{"compound": "gaseous AlCl3(PMe3)", "system": "name: trichloro(trimethylphosphine)aluminium", "method": "ωB97M-V without VV10//ωB97X-D3(BJ)", "dipole moment [D]": 7.46}
{"compound": "Si", "space_group": "Fd-3m", "system": "cleavage through a sheet of interstitial He in the (111) plane, 1.95 He per nm² or 1 per 4 primitive cells of the plane, neutral cell, cut between atomic planes 2.36 Å apart", "method": "r²SCAN", "maximum local magnetic moment at a rigid opening of 1.4 Å [μB]": 0.13, "maximum local magnetic moment at a rigid opening of 2.2 Å [μB]": 0.24, "largest local moment μ_max in the unrelaxed, widely separated halves [μB]": 0.26}
{"compound": "SiOC(CH3)(CHC(CH3)(O)) on an IrSi(011) surface with an outermost Si layer (Miller indices for b < a < c)", "method": "RPBE//rev-vdW-DF2", "remark": "the same calculation in rev-vdW-DF2 missed its lab check", "formation energy relative to CH4(g), H2O(g), SiH4(g) and H2(g) [eV]": 4.99}
{"compound": "clean RuAl(110) surface", "system": "surface Ru atom (bonded to 6 Al and 4 Ru, and to O of the adsorbate; level with the adsorbate-free surface's top heavy atom; one of 4 alike) beside reacted O3 (split into 3 × O (on Al and Ru)), at a coverage of 1.00/nm²", "method": "PBEsol ΔSCF on r2SCAN+rVV10 geometries", "remark": "its lab check passed, but had no case like this; other products may be lower", "Ru 3d5/2 core-level shift with respect to the substrate line [eV]": 0.31}
{"compound": "TaF5(ads) on bare cubic-phase TaN(100), distorted", "system": "molecular adsorption, coverage 0.65 nm⁻²", "method": "r2SCAN+rVV10", "remark": "this method missed its lab check; distant slab atoms move, so it may depend on the cell's size; the thin slab distorts; counts from the monomer, though the vapour can be largely dimers; the surface is metastable, as it has a lower form", "adsorption energy, negative when adsorption is favourable [eV]": -4.12}
{"compound": "transition state of the gas-phase ligand exchange Ir(acac)(CO)2 + AlCl3 → IrCl(CO)2 + Al(acac)Cl2", "system": "singlet path, step 2 of 2; acac: acetylacetonate", "method": "ωB97X-D3(BJ)", "distance between the Al and O atoms that become bonded in the reaction [Å]": 1.83, "MBO(Al–O) for the bond formed during the reaction": 1.40}
{"compound": "bare Cu(111)", "system": "reaction RuCp2 → C10H9Ru* + H* (by C-H scission; RuCp2 = bis(cyclopentadienyl)ruthenium) at a full inhibitor layer of ethanol (bound by EtOH → C2H5O* + ½ H2; 4.7 per nm²), less one molecule per cell,, 1.48 nm² cell", "method": "optB88-vdW//r2SCAN+rVV10", "remark": "not checked against measurements; the inhibitors move aside, over an unknown barrier", "energy change of reaction from isolated reactants to adsorbed products [eV]": 0.14}
{"compound": "the gas-phase dissociative ionization e⁻ + Mo(MeCp)(NO) → Mo(MeCp)⁺ + NO + 2 e⁻", "method": "PBE0-D3(BJ)//ωB97X-D3(BJ)", "remark": "not checked against measurements; a ground state's spin is unsure", "thermochemical threshold at 0 K [eV]": 9.15}
{"compound": "loss of one H atom from adsorbed MoO(OH) to the Mo(111) surface, leaving MoO2* and H*", "method": "optB88-vdW//rev-vdW-DF2", "remark": "the same calculation in rev-vdW-DF2 missed its lab check", "transition-state energy relative to the adsorbed reactant [eV]": 0.77}
{"compound": "the aqueous half-reaction [SnF(H2O)5]³⁺ + 2 e⁻ ⇌ [SnF(H2O)3]⁺ + 2 H2O", "method": "r2SCAN-D4/SMD//B3LYP-D4 with 12 explicit outer waters", "remark": "the method's mean absolute error on like measurements is 0.30 V", "standard electrode potential relative to the standard hydrogen electrode (SHE) [V]": 0.24}
{"compound": "a-HfO2 (6.7 OH/nm²)", "system": "reaction O-[C4H12NSi]* + HfCp2Me2 → O-Hf(C5H5)2Me* + [C4H12NSi]Me (HfCp2Me2 = bis(cyclopentadienyl)dimethylhafnium) at a full inhibitor layer of bis(dimethylamino)dimethylsilane (bound by SiMe2(NMe2)2 + H* → SiC4H12N* + C2H7N; 1.7 per nm²), less one molecule per cell,, in-plane cell area 1.19 nm², pressure of the gas 10 Pa", "method": "transition-state theory on ωB97M-V//r2SCAN+rVV10", "remark": "not checked against measurements; an unconfirmed saddle; one patch of a glass that a learned potential made; other bonds change too; with estimated vibrations", "log10 of net reaction events per site per second at 150 °C, disregarding competing reactions": -22.3, "log10 of net reaction events per site per second at 250 °C, disregarding competing reactions": -18.1, "log10 of net reaction events per site per second at 350 °C, disregarding competing reactions": -15.7}
{"compound": "calcium rhodium boride (CaRh2B2)", "space_group": "Fddd", "system": "relaxed using the r2SCAN functional, a the shortest axis and c the longest", "method": "PBEsol + Boltzmann transport with a constant mean free path", "remark": "not checked against measurements", "transverse orbital magnetoresistance ratio averaged over three axes for field times mean free path of 100 T nm [%]": 2.5, "transverse orbital magnetoresistance ratio averaged over three axes for field times mean free path of 1000 T nm [%]": 73, "longitudinal orbital magnetoresistance Δρ/ρ at Bℓ = 100 T nm, averaged over three axes [%]": 0.80, "longitudinal orbital magnetoresistance Δρ/ρ at Bℓ = 1000 T nm, averaged over three axes [%]": 16}
{"compound": "gaseous Ga(allyl)3", "system": "name: tris(allyl)gallium", "method": "ωB97M-V//ωB97X-D3(BJ)", "energy of the relaxed cation relative to the cation at the neutral geometry [eV]": -0.76}
{"compound": "gaseous IrH(PF3)3", "system": "name: hydridotris(trifluorophosphine)iridium", "method": "ωB97M-V without VV10//ωB97X-D3(BJ)", "dipole moment [D]": 0.34}
{"compound": "gas-phase reaction SiHCl3 + HF → SiFCl3 + H2", "method": "transition-state theory on CCSD(T)//PBE0-D3(BJ)", "remark": "not checked against measurements; the barrier from the reactants' complex may be much higher", "log10(k_obs/s⁻¹) under pseudo-first-order conditions, 100 Pa co-reactant, 200 °C": -13.8, "log10(k_obs/s⁻¹) under pseudo-first-order conditions, 100 Pa co-reactant, 300 °C": -10.8, "log10(k_obs/s⁻¹) under pseudo-first-order conditions, 100 Pa co-reactant, 400 °C": -8.7}
{"compound": "atomic I adsorbed on Si-terminated MnP-type RhSi(011) (axes b < a < c)", "method": "r2SCAN+rVV10//rev-vdW-DF2", "remark": "the same calculation in rev-vdW-DF2 missed its lab check on binding energies", "adsorption Gibbs free energy ΔG_ads(T, p) at T = 200 °C and p = 10 Pa, harmonic approximation [eV]": -1.61, "adsorption Gibbs free energy ΔG_ads(T, p) at T = 300 °C and p = 10 Pa, harmonic approximation [eV]": -1.40, "adsorption Gibbs free energy ΔG_ads(T, p) at T = 400 °C and p = 10 Pa, harmonic approximation [eV]": -1.20}